First-principles data

compound & symmetry & case & functional & remark & result \\
\hline
Cl on O's site in amorphous In-Ga-Zn oxide (In:Ga:Zn = 1:1:2) & - & at an O site originally bonded to Zn at 1.97 Å, Zn at 2.07 Å, In at 2.13 Å, In at 2.29 Å, Fermi level at the conduction band minimum, against ½Cl2 and ½O2 & HSE06 hybrid DFT & a learned potential made the glass; not checked against measurements; one site in one model & energy required to form the defect in charge state +1 1.71 eV \\
gas-phase reaction PdMe2(tmeda) → PdMe(tmeda) + Me & - & tmeda: tetramethylethylenediamine & a collision-limit estimate on CCSD(T)//PBE0-D3(BJ) & not checked against measurements & log10 of an upper bound on the high-pressure rate constant in s⁻¹ at 200 °C -10.4; log10 of an upper bound on the high-pressure rate constant in s⁻¹ at 300 °C -5.2; log10 of an upper bound on the high-pressure rate constant in s⁻¹ at 400 °C -1.6 \\
As_2O≡Ga• centre near the interface of Al₂O₃ on Ga-terminated GaAs(001) & - & 0.8 Å into the GaAs from interface 1, the upper cation-terminated (001) face of GaAs against Al2O3, total charge 0, reaction: Ga• + H2O → Ga-OH + H & LC-ωPBE & one path at one site in one model; the released atom ends up bonded, not free; an end point may not be fully relaxed; the products have a lower arrangement; not checked against measurements & EFS − EIS 0.56 eV \\
Co_5 cluster on monolayer MoSe₂ & - & lowest total energy among the structures sampled, no cluster-surface reaction & rev-vdW-DF2 & the same calculation in r2SCAN+rVV10 missed its lab check; rests on an intact structure that is metastable against reacting with the surface & island binding energy per atom with respect to well-separated adatoms (> 0 if bound) 0.74 eV; energy to remove one atom from the cluster as an isolated adatom 1.05 eV; formation energy per atom with respect to bulk metal 2.11 eV; Eb = (E_slab + n E_atom − E_cluster/slab)/n 3.06 eV; ΔE of fission into supported clusters of size 3 and 2 1.65 eV \\
H2O adsorbed on bare amorphous InGaZnO4 & - & coverage 0.86 per nm², intact & r2SCAN+rVV10 & one small patch, and a learned potential made the glass; at best metastable, as a reacted form is lower in r2SCAN+rVV10 & net Bader charge of the adsorbate 0.02 e; adsorbate-induced shift of the vacuum level -0.61 eV \\
alpha-Ge & - & substitutional Y atom (Y_{Ge}), at the measured lattice, charge +1, atom: Ge with 4 Ge at 2.44 to 2.63 Å and 1 Y at 2.89 Å, 2.9 Å from the defect & r2SCAN ΔSCF & such values missed their lab check; one k-point can split like atoms by about 0.3 eV & initial-state Ge 2p binding-energy shift with respect to the pristine crystal 0.35 eV \\
monoclinic ZrO₂ & - & Mo substituting for Zr (Mo_{Zr}), spin-polarized, total moment 1 μB at charge state +1 and 2 μB at charge state 0 & HSE06 hybrid DFT & such barriers missed their lab check, and real ones can be far lower & classical thermal barrier for electron capture from the 1D configuration-coordinate model, starting charge state +1 0.57 eV; Marcus barrier for conduction-band electron capture by the +1 charge state 0.61 eV \\
hydroxyl-covered (0001) face of alpha-Al₂O₃ bearing 15.3 bridged OH groups per square nanometre & - & F atom (bonded to W; accepting an H bond from O; one of 4 alike) of intact adsorbed WOF4, θ = 0.73 nm⁻² & PBEsol ΔSCF on r2SCAN+rVV10 geometries & not checked against measurements; less sure, as electrons probably drifted into a level that the hole pulls down & F 1s core-level shift with respect to W-bound F in gaseous WOF₄ -2.30 eV \\
a-In–Ga–Zn–O with cation ratio In:Ga:Zn = 3:1:1 & - & In atom (bonded to 4 O; to 5 O without the defect; 2.62 Å from the defect) at an O vacancy holding two H (charge +2; as one H on metal and a hydroxyl; the missing O was bonded to 3 In and 1 Ga; nearest metals Ga at 1.7 Å, In at 2.3 Å, In at 2.6 Å, In at 2.9 Å and In at 3.3 Å) & r2SCAN meta-GGA & not checked against measurements; a learned potential made the glass; without the cell's charged background, about 0.2 eV higher per unit of positive charge; with the core hole its sign may differ & initial-state ΔBE(In 1s) vs. the In mean in the defect-free film 0.88 eV; ΔEB(In 1s, initial state) with respect to the same site in the defect-free cell 0.38 eV \\
5-layer stack of BN in Ab Ba Cb Ba Ab stacking & - & sites labeled bottom to top, uppercase for anions and lowercase for cations & r2SCAN+rVV10 & not checked against measurements & average electrostatic potential at the atoms of layer 2 relative to those of layer 1 (layers numbered from the bottom) 22.5 mV; transferred electron density Δn from layer 1 (lower) to layer 2 (upper) -0.17 ×10¹² cm⁻²; average electrostatic potential at the atoms of layer 3 relative to those of layer 2 (layers numbered from the bottom) -117.9 mV; transferred electron density Δn from layer 2 (lower) to layer 3 (upper) 3.27 ×10¹² cm⁻²; average electrostatic potential at the atoms of layer 4 relative to those of layer 3 (layers numbered from the bottom) 117.9 mV; transferred electron density Δn from layer 3 (lower) to layer 4 (upper) -3.27 ×10¹² cm⁻² \\
Co(CH₃C(O)CHC(CH₂)O) on the Co(0001) surface & - & - & rev-vdW-DF2 & this method missed its lab check & energy of formation from Co(s), CH₄(g), H₂O(g) and H₂(g) 5.09 eV \\
Sn substituting for one Ni atom at a depth of 0.2 Å in Al/Ni-terminated NiAl(110) & - & relaxed Sn position: off-site & rev-vdW-DF2 & - & vertical position of Sn above the clean surface's outermost atoms 1.25 angstrom; off-site displacement of Sn 1.45 angstrom; Sn–Al NN distance 2.87 angstrom; Sn–Ni NN distance 3.15 angstrom; net Bader charge of Sn -0.36 e; largest atomic displacement in the host lattice 0.11 angstrom \\
the reaction MoCl4* → MoCl3* + Cl* on Mo(110) precovered with 3.6 C2H5 per nm² & - & 1.12 nm² cell & RPBE//rev-vdW-DF2 & further bonds break past the saddle & transition-state energy relative to the gas-phase reactant -1.81 eV; change in apparent activation energy relative to the clean surface, both measured from the gas phase 1.63 eV \\
low quartz (SiO₂) & - & C substituting for O (C_{O}), charge +2, atom: O with 1 C at 1.28 Å and 1 Si at 1.79 Å, 1.2 Å from the defect & r2SCAN ΔSCF & such values missed their lab check; less sure, as charge may have moved towards the hole & O 1s core-level shift relative to the perfect crystal 3.90 eV; final-state term of the O 1s CLS (referenced to the defect-free bulk) -0.89 eV \\
the gas-phase reaction Ti(OMe)3(OSiMe3) → Ti(OMe)3 + OSiMe3 & - & - & PBE0-D3(BJ) & not checked against measurements & BDE at 298 K 453.0 kJ/mol; ΔS of reaction at T = 298 K and p = 1 bar 211 J/(mol K) \\
gas-phase ion-pair dissociation e⁻ + TiOCl₂ → TiOCl⁺ + Cl⁻ + e⁻ & - & - & r2SCAN-D4//ωB97X-D3(BJ) & not checked against measurements & thermochemical threshold at 0 K 9.03 eV \\
α-AlF3(01-12) with one added AlF3 unit & - & ligand transfer F* + BBr3 → Br* + BFBr2, which hands Br to the added Al atom (originally bonded to 5 F), 1.92 nm² cell & RPBE//r2SCAN+rVV10 & r2SCAN+rVV10 missed its lab check on barriers; the barrier may be largely the molecule's release from another site & energy barrier from the adsorbed state 0.55 eV; transition-state energy vs. reactants at infinite separation 0.80 eV; ETS − E_products(ads) 0.82 eV; overall barrier height with desorption, max(Ej − Ei) for state j after state i 0.80 eV \\
isolated Ag atom on suspended defect-free single-layer 2H-MoS₂, strained 6% biaxially in tension & - & adatom at its adsorption site, supercell with 81 sheet atoms & HSE06+rVV10 on r2SCAN+rVV10 geometries & the spin state depends on the k-mesh & E_HOMO vs. vacuum level on the side with the atom -5.32 eV; LUMO energy relative to the vacuum level on the atom's side -4.87 eV \\
unsupported (100) nanosheet comprising 8 cationic layers of t-HfO₂ (P42/nmc) & - & orientation given for a 3.6 × 3.6 × 5.2 Å bulk cell, each surface carrying 3 adsorbed HCl per 37 Å² & one-shot HSE06 on r2SCAN+rVV10 orbitals and geometries & not checked against measurements & γ_surf (mean of both faces, relative to the crystal and free HCl at 0 K) -0.25 J/m2; relative energy ΔE taking the bulk m-phase (P21/c) and isolated HCl at 0 K as zero 84.7 meV per cation; energy of the uncleaved crystal above the bulk monoclinic phase (space group P21/c) 155.5 meV per cation \\
free pair of neutral potassium and iron atoms & - & lowest state identified, negative values mean the iron end is negative & scalar-relativistic r2SCAN & - & μ at 1.8 Å separation -5.29 D; μ at 2 Å separation -5.63 D; μ at 2.2 Å separation -5.87 D; μ at 2.4 Å separation -6.09 D \\
aqueous-phase scission of the gallium–nitrogen bond in GaCl₂(H₂O)-NH₂ (a molecular model for GaN) by H₃PO₄ & - & 3 extra explicit H2O, [etchant] = 1 M, incoming ligand coordinates to the metal first & LC-ωPBE-D3(BJ)/SMD//B3LYP-D4 & this method missed its lab check; includes the metal's uptake of water; the metal may hold too few waters & Gibbs free energy of association of the separated reactants into the reactant complex at 25 °C 19.7 kJ/mol; Gibbs free energy of the intermediate (bond intact, new non-water ligand on the metal) relative to the separated reactants at 25 °C -7.4 kJ/mol; ΔG‡(TS2) with respect to the separated reactants for Ga–N bond scission at 25 °C 56.6 kJ/mol; Gibbs energy ΔG of the post-reactive complex relative to the reactants at infinite separation (25 °C) -15.9 kJ/mol \\
Ga1 N1 & P6₃mc & substitutional P solute on the N site at the (0001) deformation fault (I2), charge state 0 & HSE06 on r2SCAN geometries & not checked against measurements & ΔE_seg (site adjacent to the fault plane, nearest position, negative = segregation favored) -0.111 eV \\
gas-phase dissociation TaCl4(NMe2) → TaCl3(NMe2) + Cl & - & - & r2SCAN-D4//ωB97X-D3(BJ) & not checked against measurements & ΔE_diss(0 K) 3.90 eV \\
Si dangling bond (backed by three O) with added CH3 near the interface of SiO2 on Si(001) & - & d_int = 3.1 Å (in a-SiO₂, from interface #1) & HSE06 hybrid DFT & one site in one model; the site was built around H, so may be tight; a lower structure may be missing; not checked against measurements & binding energy (positive if bound) relative to a free CH₃ radical, charge 0 before and after 4.21 eV; binding energy (positive if bound) relative to a free CH3 radical (Fermi level at the VBM of Si) 3.96 eV; binding energy (positive if bound) relative to a free CH3 radical (Fermi level at mid-gap of Si) 4.21 eV; binding energy (positive if bound) relative to a free CH3 radical (Fermi level at the CBM of Si) 4.21 eV \\